- AlN, native nitrogen interstitial (N$_{i}$), charge +3, atom: Al with 5 N at 1.84 to 2.32 Å and 3 Al at 2.59 to 2.60 Å, 2.3 Å from the defect: r2SCAN ΔSCF (remark: such values missed their lab check, which had only other elements) Al 2p XPS chemical shift relative to the defect-free host 1.76 eV, initial-state contribution to the Al 2p core-level shift relative to the perfect crystal 1.84 eV, ΔE$_{B}$(Al 2p) due to final-state effects (vs. the pristine host) -0.08 eV
- w-ZnO:Ca with Ca at 8.33% of cation sites, (0001) film at -1% biaxial strain, one quasi-random Zn44Ca4O48 cell: r2SCAN+rVV10 cell volume normalized per cation site 23.93 Å3, c/a ratio 1.627, average internal cell parameter u, in units of c 0.3774, σ$_{in}$-plane, mean (+ tensile, − compressive) -1.9 GPa
- α-cristobalite SiO2(101) with 4.9 single silanols per nm², Al atom (in C4H10Al; bonded to 2 C, and to 2 O of the surface) of the adsorbed product of the step O-H* + AlEt3 → O-AlEt2* + C2H6, coverage 0.61 per nm²: HSE06 ΔSCF on r2SCAN+rVV10 geometries (remark: not checked against measurements; the product may have lower forms) binding-energy shift of the Al 2p3/2 photoelectron peak relative to the Al site with 3 Al–C bonds in the gas-phase AlEt3 precursor -0.26 eV
- rutile TiO$_{2}$/SiO$_{2}$ (001) superlattice, 3 and 3 cation planes in turn, stress-free, space group Amm2, the ideal rutile cell's axes a ≤ b, single domain at 0 K and fixed strain: r2SCAN+rVV10 with PBEsol's Born charges and ε∞ (remark: this method missed its lab check; the cell is polar, so this may be a frozen ferroelectric's response; undoped rutile TiO2 comes out much too soft) ε$_{r}$ (E ⊥ layers, between ±1 MV/cm) 21.8, P(1 MV/cm) − P(0) normal to the layers 1.85 μC/cm2, energy storage density at 1 MV/cm perpendicular to the layers 0.92 J/cm³
- bare Ir(111) slab, Cl atom (bonded to Ta, and to Ir of the surface; one of 4 alike) of intact adsorbed TaCl5, coverage 0.98 per nm²: r2SCAN ΔSCF on r2SCAN+rVV10 geometries (remark: not checked against measurements) ΔE$_{B}$(Cl 2p3/2) vs. TaCl$_{5}$(g) (Cl bound to Ta, 2.27 Å from its heavy neighbor) after adding the work function Φ of the adsorbate-free surface -2.47 eV, initial-state part of the Cl 2p3/2 shift (relative to Cl bonded to Ta in gaseous TaCl5, 2.27 Å from its heavy neighbour, after adding the adsorbate-free surface's work function) 0.16 eV, final-state (screening) part of the Cl 2p3/2 shift (relative to Cl bonded to Ta in gaseous TaCl5, 2.27 Å from its heavy neighbour, after adding the adsorbate-free surface's work function) -2.63 eV
- e + CF₃OCHF₂ → F + CF₃OCHF+ + 2e (dissociative ionization, gas phase), parent molecule: difluoromethyl trifluoromethyl ether: PBE0-D3(BJ)//ωB97X-D3(BJ) thermochemical threshold E$_{th}$(0 K) 13.07 eV
- gas-phase dissociation Si(OH)2(OEt)2 → Si(OH)(OEt)2 + OH: B2GP-PLYP-D3(BJ)//ωB97X-D3(BJ) (remark: not checked against measurements) ΔE$_{diss}$(0 K) 5.83 eV
- methyl-terminated OSG (SiCOH) with Me/Si ≈ 0.33 (Si$_{30}$C$_{10}$O$_{55}$H$_{30}$ cell), reaction Si-O + HF → Si-F + H-O of one molecule with one Si-O bond, lowest found in a search over such bonds: PBE0-D3(BJ) on r2SCAN+rVV10 geometries (remark: barely checked against measurements; the glass is a bond-switching model; probably about 0.2 eV too low, to judge by coupled cluster on molecules) barrier height ΔE‡ relative to the infinitely separated molecule and glass 0.65 eV
- reaction Ti(CH3CH(CH3)O)4* → Ti(CH3CH(CH3)O)3(CH3C(CH3)O)* + H* on Si-terminated C54-TiSi2(111): RPBE//rev-vdW-DF2 (remark: DFT didn't follow the whole path) E$_{TS}$ − E(gas-phase reactant) 1.95 eV
- T-phase (P42/nmc) HfO$_{2}$ (101) film with 8 layers of metal ions and vacuum on both sides, indexed on a 3.6 × 3.6 × 5.2 Å cell, in-plane lattice relaxed, with areas as cut, bare: r2SCAN on r2SCAN+rVV10 geometries (remark: not checked against measurements; the film left that phase as it relaxed, and what it became depends on the search) slab energy in excess of the bulk crystal divided by the total area of both surfaces 0.745 J/m^2, relative energy ΔE referenced to monoclinic P21/c bulk 277.5 meV per cation, vacuum-level difference ΔE$_{vac}$ between the two sides (absolute value) 0.00 eV
- W(110) (clean surface), reaction HfCl4 → HfCl3* + Cl* at a full inhibitor layer of C6H6 (bound by C6H6 → C6H5* + ½ H2; 2.7 per nm²), less one molecule per cell,, 1.48 nm² cell, gas at 10 Pa: transition-state theory on optB88-vdW//r2SCAN+rVV10 (remark: not checked against measurements; from a constrained structure, not a true saddle; the product can fall back, so it assumes a further step that takes 1 s; with estimated vibrations) log10(net TOF / s⁻¹) at 150 °C, without competing reactions -0.4, log10(net TOF / s⁻¹) at 250 °C, without competing reactions -0.2, log10(net TOF / s⁻¹) at 350 °C, without competing reactions -0.1
- Li$_{2}$PdAl (space group F$\bar{4}$3m), (110) top surface, current in that plane and perpendicular to [1-10], single crystal with fully diffuse surfaces: r2SCAN + a Boltzmann size-effect model (remark: not checked against measurements; its bulk resistivity comes from a calculation that missed its lab check) ρ$_{film}$ (5 nm, 295 K) 15.0 μΩ·cm, ρ$_{film}$ (10 nm, 295 K) 11.5 μΩ·cm, ρ$_{film}$ (20 nm, 295 K) 9.49 μΩ·cm